First-principles data

According to RPBE//rev-vdW-DF2, Sc(N(CH3)2)3 adsorbed on Sc/Si-terminated ScSi(010) (axes c < a < b) (remark: the same calculation in rev-vdW-DF2 missed its lab check on binding energies; the program warned about an electronic state) has an adsorption free energy in the harmonic approximation at 200 °C and 10 Pa of -0.16 eV, an adsorption free energy in the harmonic approximation at 300 °C and 10 Pa of 0.16 eV and an adsorption free energy in the harmonic approximation at 400 °C and 10 Pa of 0.47 eV. According to r²SCAN with spin–orbit coupling + Boltzmann transport with a constant relaxation time, rock-salt lutetium monotelluride (crystal structure from r2SCAN) (remark: the same calculation in r2SCAN missed its lab check on Hall coefficients for a constant mean free path; without dispersion, so weakly bound layers or chains may lie too far apart; the lattice has imaginary phonons at 295 K in one or more functionals) has an ordinary Hall coefficient for ωcτ ≪ 1 at 295 K (RH < 0 for electrons) of -2.44 ×10⁻¹⁰ m³/C. According to PBE0-D3(BJ), gaseous Si(NMe2)2(OiPr)2 has an electric dipole moment of 0.41 D, a highest occupied molecular orbital eigenvalue, ε_HOMO of -6.09 eV, a calculated H-L gap of 5.87 eV, an E_ZPE of 957.3 kJ/mol, a standard molar entropy at 298 K of 617 J/(mol K) and a harmonic IR peak position of the most intense band of 1038 1/cm. According to HSE06, oxygen vacancy with 2 incorporated hydrogen atoms near the interface of amorphous Al2O3 on amorphous InGa3Zn2O8 (d_int = 0.4 Å (in a-Al2O3, from interface #2)) (remark: one site in one model; a nearby site is lower; a lower state of another sort isn't counted; includes a wider rearrangement of the stack; not checked against measurements) has an E_bind(2 H) referenced to free atoms, positive for binding, q = 0 for both initial and final states of 4.97 eV. According to scalar-relativistic r²SCAN, a pair of neutral Fe and Bi atoms in vacuum (pair energy minus the sum of the isolated-atom energies, lowest state found) (remark: not checked against measurements; lacks spin-orbit coupling, which matters here) has a V(r = 1.6 Å) of 14.12 eV, a V(r = 1.8 Å) of 4.654 eV, a V(r = 2 Å) of 0.549 eV, a V(r = 2.2 Å) of -1.145 eV and a V(r = 2.4 Å) of -1.623 eV. At the r2SCAN level, Pt replacing Ru at the coherent twin interface with (10-12) twin plane in ruthenium (P63/mmc, #194) shows a Pt Bader charge, tighter site in the fault plane of -0.58 e, a first-neighbour distance of Pt at the tighter site in the fault plane of 2.57 Å, a net atomic charge of Pt from Bader analysis, far from the fault of -0.57 e, a nearest-neighbor distance of Pt far from the fault of 2.671 Å and a relaxation volume Ω_rel in the bulk-like region distant from the fault of 1.5 Å^3. At the r2SCAN level, an O vacancy near the interface of amorphous ZrO2 on amorphous SiO2 (2.7 Å into the amorphous ZrO2 from interface 1, at a site bonded to 3 Zr) (remark: one site in one model; the glass itself may hold the carrier; includes a wider rearrangement of the stack; not converged with the cell's size; the same calculation in HSE06 missed its lab check) shows a +1/0 CTL referenced to the VBM of amorphous ZrO2 of 3.89 eV. According to r²SCAN+rVV10, the reaction Al(CH3)3(g) → Al(CH3)2* + CH3* (dissociative adsorption; Al(CH3)2 goes to the N atom and CH3 to the Ga atom) at two bonded surface atoms (bare Ga and bare N) on unpassivated clean GaN(11-20) surface (periodic surface cell, 1.14 nm²) (remark: not checked against measurements) has an energy of adsorption before reaction, with negative values for bound states of -2.74 eV and a reaction energy relative to the separated reactants, product at the best site found of -2.49 eV. At the r²SCAN+rVV10 level, the reaction GeH2* → GeH* + H* (decomposition of an adsorbed fragment; the group's H moves to a surface Ge atom that is two bonds from its site) bridging the two atoms of one dimer (Ge and Ge) on Ge-terminated Si(001)-(2×1), clean apart from the reaction site, with Ge as the top atomic layer (periodic surface cell, 2.36 nm²) shows a zero-point energy difference between transition state and initial state of -0.11 eV. At the HSE06 on r²SCAN geometries level, an O atom (bonded to 2 Ga and 1 Zn; 3.28 Å from the defect) at interstitial H (charge +1; as a hydroxyl; nearest metals Ga at 2.4 Å, In at 2.7 Å, In at 2.7 Å, Ga at 3.0 Å and Zn at 3.3 Å) in amorphous In-Ga-Zn oxide (In:Ga:Zn = 1:3:2) (remark: such values missed their lab check; a learned potential made the glass) shows an oxygen-17 quadrupolar coupling C_Q of 5.31 MHz. According to r2SCAN, SiGe (F-43m) with B on 3.12% of the Si sites (7.3×10²⁰ cm⁻³) (ordered alloy, periodic array of neutral dopants, at the undoped r2SCAN lattice, no spin-orbit coupling) (remark: not checked against measurements) has a number of free holes per dopant atom of 1. According to detailed balance with unit sticking on RPBE//rev-vdW-DF2, atomic Br adsorbed on Si-terminated HfSi(210) (axes b < c < a) (remark: the same calculation in rev-vdW-DF2 missed its lab check on binding energies) has a log₁₀ of the desorption rate coefficient in s⁻¹ at 200 °C of -18.6, a log₁₀ of the desorption rate coefficient in s⁻¹ at 300 °C of -12.9 and a log₁₀ of the desorption rate coefficient in s⁻¹ at 400 °C of -9.0. At the RPBE//r²SCAN+rVV10 level, the reaction P (adatom) + Si (top layer) → P (top layer) + Si (adatom) (incorporation of an adatom) on 2×1-reconstructed clean Si(001) surface at +3.0% biaxial in-plane strain (periodic surface cell, 2.51 nm²) (remark: not checked against measurements; a bare dimer is flat rather than buckled in some state; its electronic state is in doubt; on this stretched face a flat dimer may be lower) shows an E_incorp (negative if energetically favourable) of -0.18 eV. At the transition-state theory with Eckart tunneling on ωB97M-V//ωB97X-D3(BJ) level, the gas-phase abstraction AlH(CH3)2 + OH → Al(CH3)2 + H2O (remark: in ωB97M-V at 300 °C it's limited by collisions, so only an upper bound; overstated, as the saddle lies below the reactants) shows a decadic logarithm of the fraction of reactive collisions in the infinite-pressure limit at 100 °C of 0.0, a decadic logarithm of the fraction of reactive collisions in the infinite-pressure limit at 200 °C of 0.0, a decadic logarithm of the fraction of reactive collisions in the infinite-pressure limit at 300 °C of 0.0 and a decadic logarithm of the fraction of reactive collisions in the infinite-pressure limit at 400 °C of 0.0. According to rev-vdW-DF2, pentane-2,4-dionate on the Cu(111) surface (1.41 nm² cell, acac: acetylacetonate) (remark: not checked against measurements) has a ΔEf per adsorbate at θ = 0.7 nm⁻² (ref. CH4(g), H2O(g), H2(g)) of 4.97 eV, a ΔEf per adsorbate at θ = 1.4 nm⁻² (ref. CH4(g), H2O(g), H2(g)) of 4.92 eV, a ΔEf per adsorbate at θ = 2.1 nm⁻² (ref. CH4(g), H2O(g), H2(g)) of 4.95 eV, a ΔEf per adsorbate at θ = 2.8 nm⁻² (ref. CH4(g), H2O(g), H2(g)) of 4.96 eV, a ΔEf per adsorbate at θ = 3.5 nm⁻² (ref. CH4(g), H2O(g), H2(g)) of 5.07 eV and a ΔEf per adsorbate at θ = 4.3 nm⁻² (ref. CH4(g), H2O(g), H2(g)) of 5.25 eV. According to r2SCAN, an O atom (bonded to 3 Ga; 2.52 Å from the defect) at an O vacancy (charge +2; the missing O was bonded to 3 Ga; nearest metals Ga at 2.6 Å, Ga at 2.8 Å, Ga at 2.8 Å, Ga at 3.0 Å and Ga at 3.2 Å) in am-Ga2O3 (remark: such values missed their lab check; a learned potential made the glass) has an oxygen-17 quadrupolar coupling C_Q of 6.12 MHz and a quadrupole asymmetry parameter η of 0.56. According to LAK + Boltzmann transport with a constant mean free path, Ni3AuSi6 (R-3m, #166) (crystal structure from r2SCAN) (remark: the same calculation in r2SCAN missed its lab check; so anisotropic that a polycrystal's value can lie far from the mean) has an ordinary Hall effect (OHE) coefficient in a weak a-axis magnetic field at 295 K (negative for electrons) of 2.67 ×10⁻¹⁰ m³/C, an ordinary part of the weak-field Hall coefficient at 295 K for H//c (RH < 0 if electron-like) of 2.30 ×10⁻¹⁰ m³/C and a directionally averaged low-field Hall coefficient R0 at T = 295 K of 2.55 ×10⁻¹⁰ m³/C. According to ωB97M-V//ωB97X-D3(BJ), gaseous C7H4F3 (SMILES FC(F)(F)c1cc[c]cc1) (remark: not checked against measurements) has an adiabatic ionization energy of 8.53 eV. According to LAK on r²SCAN geometries, an O atom (neighbours Ga at 1.92 Å (which has 3 O), Ga at 1.97 Å (5 O), Zn at 2.01 Å (4 O), Zn at 2.08 Å (5 O); 3.18 Å from the defect) at an O vacancy (charge +1; the missing O was bonded to 1 Ga and 3 Zn; nearest metals Ga at 1.9 Å, Zn at 2.5 Å, Zn at 2.6 Å, Zn at 2.7 Å and Ga at 3.6 Å) in amorphous GaZnO_x (Ga/Zn = 1/1) (remark: a learned potential made the glass; this form is never the stable one in HSE06) has a Ns↑ − Ns↓ in the atom's PAW sphere of 0.007 electrons and a p-orbital spin population in the atom's PAW sphere of 0.055 electrons. At the r²SCAN + T-matrix and Boltzmann transport level, the Si vacancy in 3C-silicon carbide (N_defect = 1e20 cm^-3, charge state +2, free-carrier scattering omitted) (remark: this method missed its lab check on dopants that give free carriers; the defect's scattering is probably a little low; the change in the bonds probably reaches beyond the atoms calculated; rough, as its electronic state depends on the k-points; a lower structure may have been missed; this charge state may not be the stable one) shows an average inverse phonon lifetime due to defects at 2 THz of 1.1 ns⁻¹, an average inverse phonon lifetime due to defects at 3 THz of 6.2 ns⁻¹, an average inverse phonon lifetime due to defects at 4 THz of 22 ns⁻¹, an average inverse phonon lifetime due to defects at 6 THz of 130 ns⁻¹, an average inverse phonon lifetime due to defects at 8 THz of 210 ns⁻¹ and an average inverse phonon lifetime due to defects at 12 THz of 130 ns⁻¹. At the r²SCAN ΔSCF on r²SCAN+rVV10 geometries level, a C atom (bonded to O and Cr, and to Si of the surface) of intact adsorbed Cr(CO)6 on bare Si(100), with buckled dimers (p(2×2)) (coverage 0.85 per nm²) (remark: not checked against measurements; less sure, as electrons probably drifted into a level that the hole pulls down) shows a C 1s binding energy shift relative to C bonded to O and Cr in gas-phase Cr(CO)6 of -2.90 eV and a final-state (screening) part of the C 1s shift (relative to C bonded to O and Cr in gaseous Cr(CO)6) of -2.84 eV. According to r2SCAN, an O atom (bonded to 1 In and 2 Zn; 3.00 Å from the defect) at interstitial H (charge +1; as a hydroxyl; nearest metals Zn at 2.5 Å, Ga at 2.5 Å, In at 2.6 Å, In at 3.4 Å and In at 3.4 Å) in amorphous InGaZnO4 (remark: such values missed their lab check; a learned potential made the glass) has an oxygen-17 quadrupolar coupling C_Q of 4.53 MHz and a quadrupole asymmetry parameter η of 0.12. According to HSE06 on r²SCAN+rVV10 geometries, anatase-phase TiO2 in which 1 La and 1 Ta replace Ti atoms in a cell of 8 formula units (stress-free, lowest-energy arrangement identified) (remark: the same calculation in r2SCAN+rVV10 missed its lab check; the rutile cell is partly reconstructed; these methods wrongly put other TiO2 phases below rutile) has a ΔE_tot w.r.t. the rutile-type phase of -105.1 meV per formula unit. At the ωB97X-D3(BJ) level, gaseous IrHCl⁺ (triplet, cation of: chlorohydridoiridium) shows a ZPVE of 0.218 eV.